Computed values

alpha-silicon nitride (P31c), La-on-Si substitution (La_Si), Wyckoff position 6c, coordinated by 4 N at an average distance of 1.74 Å; DD-RSH-CAM (remark: this charge state isn't settled); d_min(La–N), q = +1 2.36 Å; lanthanum displacement from the lattice site in the +1 charge state 2.32 Å